Computed values

Compound & Symmetry & Theory & Volume [Å³/atom] \\
\hline
Hf5Mn4Cu & #123 & r²SCAN & 16.8 \\